DFT results

| crystal | symmetry | system | method | remark | result |
|---|---|---|---|---|---|
| bare GaN(10-10) | - | C atom (in C6H18HfN3; bonded to 3 H and N; one of 6 alike) of the adsorbed product of the step Hf(NMe2)4 → Hf(NMe2)3* + NMe2*, coverage 1.01 per nm² | HSE06 ΔSCF on r²SCAN+rVV10 geometries | its lab check passed, but had no case like this; the product may have lower forms | binding energy E$_b$ of the carbon 1s level with respect to the vacuum level of the surface without adsorbates (calibrated to one measured line) 291.35 eV |
| bare Mo(110) surface | - | reaction [C6H17N2Si]* + Mo(MeCp)(CO)2(NO) → [C6H17N2Si]Mo(MeCp)(CO)(NO)* + CO (Mo(MeCp)(CO)2(NO) = dicarbonyl(methylcyclopentadienyl)(nitrosyl)molybdenum) at a full inhibitor layer of bis(dimethylamino)dimethylsilane (bound by SiMe2(NMe2)2 → SiC6H17N2* + ½ H2; 2.0 per nm²), 1.54 nm² cell | r²SCAN+rVV10 | not checked against measurements; an unconfirmed saddle | E$_{TS}$ − E(separated reactants) 1.65 eV; E$_a$ from the adsorbed state 2.35 eV |
| 4H-SiC(0001), with one H on each top Si atom | - | etch step (*C)3SiH + H2O(g) + H2O(g) → (*C)3Si(OH) + H2(g) + H2O(g) (H2O replacing H, with a second H2O as the proton's relay), 0.98 nm² cell | rev-vdW-DF2//r²SCAN+rVV10 | not checked against measurements; on the hexagonally stacked one of this polytype's two terraces | co-adsorption energy of the two reactant molecules (negative if bound) -0.44 eV; reaction energy from separated reactants to separated products -0.88 eV; reaction energy ΔE$_r$ (free reactants to adsorbed products, desorption excluded) -1.17 eV; product desorption energy (total for both gas molecules) 0.29 eV |
| V_O near the a-HfO$_2$/a-InGa$_3$Zn$_2$O$_8$ interface | - | 5.0 Å into the amorphous InGa3Zn2O8 from interface 2, at a site bonded to 2 Ga + 1 In | r2SCAN | one site in one model; shallow levels aren't counted; a nearby site is lower; a lower state of another sort isn't counted; includes a wider rearrangement of the stack; a lower structure may be missing | stable charge state q for any E$_F$ in the a-InGa$_3$Zn$_2$O$_8$ gap 2 e |
| Hf (hafnium) | P6$_3$/mmc | Ru$_{i}$ | PBEsol on r²SCAN geometries | not checked against measurements | Ru defect formation energy (reference: elemental bulk Ru) 1.67 eV |
| amorphous TiO$_2$ with 4.1×10¹⁴ OH/cm² | - | bis(ethylcyclopentadienyl)ruthenium adsorbed on a full inhibitor layer of butylphosphonic acid (bound by BuPO3H2 + OH* → PC4H10O3* + H2O; 3.4 per nm²), 1.46 nm² cell | transition-state theory on r²SCAN+rVV10 | not checked against measurements; one patch of a glass that a learned potential made; with estimated vibrations | k$_B$ T² d ln k$_{des}$/dT for molecular desorption at 250 °C 0.78 eV; log10 of the pre-exponential for desorption of the adsorbed molecule without reaction, in s⁻¹, at 250 °C 18.2; log10 of the rate constant for non-dissociative desorption in s⁻¹ at 150 °C 9.0; log10 of the rate constant for non-dissociative desorption in s⁻¹ at 250 °C 10.8; log10 of the rate constant for non-dissociative desorption in s⁻¹ at 350 °C 12.0 |
| bare W(110) | - | reaction [C5H4N]* + Mo(CO)6 → [C5H4N]Mo(CO)5* + CO at a full inhibitor layer of pyridine (bound by pyridine → C5H4N* + ½ H2; 4.7 per nm²), less one molecule per cell,, 1.48 nm² cell | optB88-vdW//r²SCAN+rVV10 | not checked against measurements; from a constrained structure, not a true saddle; other bonds change too; the top may be a constrained point on the way into the layer | E$_{TS}$ − E(separated reactants) 0.86 eV |
| amorphous In-Ga-Zn oxide (In:Ga:Zn = 4:2:3) | - | Zn atom (bonded to 4 O; 2.77 Å from the defect) at an O vacancy holding two H (charge +2; as one H on metal and a hydroxyl; the missing O was bonded to 3 In; nearest metals In at 2.1 Å, In at 2.5 Å, Zn at 2.8 Å, In at 2.9 Å and Zn at 3.4 Å) | r2SCAN | such values missed their lab check; a learned potential made the glass | zinc-67 quadrupolar coupling C_Q 29.7 MHz; asymmetry parameter of the nuclear quadrupole interaction 0.30 |
| Fe + Ge system (two neutral atoms in free space) | - | lowest electronic state found, head-on collision, by centre-of-mass energy | scalar-relativistic LDA | not checked against measurements | distance of closest approach at 1 eV 1.611 Å; distance of closest approach at 3 eV 1.547 Å; distance of closest approach at 10 eV 1.408 Å; distance of closest approach at 30 eV 1.220 Å; distance of closest approach at 100 eV 0.985 Å; distance of closest approach at 300 eV 0.767 Å |
| a-HfO$_2$ with OH coverage of 6.7 nm⁻² | - | C atom (bonded to H and 2 C) of intact adsorbed hexafluoroacetylacetone (enol), coverage 0.84 per nm² | HSE06 ΔSCF on r²SCAN+rVV10 geometries | its lab check passed, but had no case like this; one small patch, and a learned potential made the glass; at best metastable, as a reacted form is lower; a bond of the surface opens | binding energy E$_b$ of the carbon 1s level with respect to the vacuum level of the surface without adsorbates (calibrated to one measured line) 289.56 eV |
| gas-phase addition of SiH$_4$ to MoO$_2$I$_2$ to form MoO(SiH$_3$)(OH)I$_2$ | - | - | transition-state theory with Eckart tunneling on r²SCAN-D4//ωB97X-D3(BJ) | not checked against measurements; may be far slower at low pressure | decadic logarithm of the reaction rate constant in cm³ per molecule per second at 100 °C in the high-pressure limit -36.7; decadic logarithm of the reaction rate constant in cm³ per molecule per second at 200 °C in the high-pressure limit -31.9; decadic logarithm of the reaction rate constant in cm³ per molecule per second at 300 °C in the high-pressure limit -28.6; decadic logarithm of the reaction rate constant in cm³ per molecule per second at 400 °C in the high-pressure limit -26.2 |
| amorphous InGaZnO$_4$ quenched at 270 K/ps | - | O atom (bonded to 3 In; 3.48 Å from the defect) at an O vacancy (charge +2; the missing O was bonded to 3 In and 1 Ga; nearest metals In at 2.0 Å, In at 2.2 Å, Ga at 2.8 Å, In at 2.8 Å and In at 3.5 Å) | r2SCAN | such values missed their lab check; a learned potential made the glass; the structure isn't a minimum in HSE06; includes a lasting rearrangement of the glass | ¹⁷O quadrupole coupling constant (C_Q) 3.91 MHz; asymmetry parameter of the nuclear quadrupole interaction 0.52 |
| SiO$_2$(101) surface (α-cristobalite) bearing 4.9 OH/nm² as single silanols | - | reaction O-SiH3* + N2H4 → O-SiH2(NHNH2)* + H2 (co-reactant's ligand exchange; following O-H* + SiH3(NiPr2) → O-SiH3* + HNiPr2; the grafted Si is bonded to one O of the surface), 1.63 nm² cell | transition-state theory on ωB97M-V//r²SCAN+rVV10 with a CCSD(T) cluster correction | r2SCAN+rVV10 missed its lab check on barriers; a higher saddle may lie on the way | common logarithm of the barrier-crossing frequency per free site, in s⁻¹, from the gas at 1 Torr and 100 °C -9.4; common logarithm of the barrier-crossing frequency per free site, in s⁻¹, from the gas at 1 Torr and 200 °C -7.4; common logarithm of the barrier-crossing frequency per free site, in s⁻¹, from the gas at 1 Torr and 300 °C -6.1; common logarithm of the barrier-crossing frequency per free site, in s⁻¹, from the gas at 1 Torr and 400 °C -5.2; lg(k/s⁻¹), adsorbed state → TS, at 100 °C -8.1; lg(k/s⁻¹), adsorbed state → TS, at 200 °C -3.9 |
| PbZrO$_3$ (lead zirconium oxide) | Pbam | P$_{Zr}$ | HSE06 | this method missed its lab check | maximum stable charge state, q$_{max}$ 1 e; lower end of the stable charge-state range -1 e |
| amorphous In-Ga-Zn oxide (In:Ga:Zn = 2:1:3) | - | Zn atom (neighbours O at 1.92, 1.95, 1.96 and 2.03 Å; nearest metal Zn at 2.87 Å; 4.13 Å from the defect) at an O vacancy (charge +1; the missing O was bonded to 1 In and 2 Zn; nearest metals Zn at 1.5 Å, In at 2.0 Å, Zn at 2.6 Å, Zn at 3.3 Å and Zn at 3.4 Å) | LAK on r²SCAN geometries | not checked against measurements; a learned potential made the glass; it may ionize in a larger cell; the isotropic part lacks core polarization; this form is never the stable one in HSE06 | ⁶⁷Zn Fermi contact coupling constant 27.0 MHz; smallest-magnitude principal value of the ⁶⁷Zn hyperfine tensor 24.8 MHz; zinc-67 principal hyperfine parameter A of intermediate magnitude 25.8 MHz; ⁶⁷Zn hyperfine principal value (largest in magnitude) 30.2 MHz |
| reaction Ru(chd)(CO)3* → Ru(CO)3* + chd* on Ru(0001) precovered with 7.5 O per nm² | - | 1.59 nm² cell, chd: 1,3-cyclohexadiene | harmonic transition-state theory on RPBE//rev-vdW-DF2 | only an estimate, as no saddle converged; may be too fast, as any rise to the separated fragments isn't counted | log10 of the forward rate coefficient in s⁻¹ at 200 °C 0.1; log10 of the forward rate coefficient in s⁻¹ at 300 °C 3.0; log10 of the forward rate coefficient in s⁻¹ at 400 °C 5.0; log10(s$_r$) at 300 °C, with s$_r$ the reactive sticking coefficient without blocking by the layer -17.8 |